Q: What does DFT-HSE06 give for Ag1 Cu1 S4 Si1 Zn1 (space group I$\bar{4}$, No. 82)?
A: The energy relative to the composition-weighted average of Cu$_2$ZnSiS$_4$ and Ag$_2$ZnSiS$_4$ in their I$\bar{4}$ forms is -0.901 meV per atom.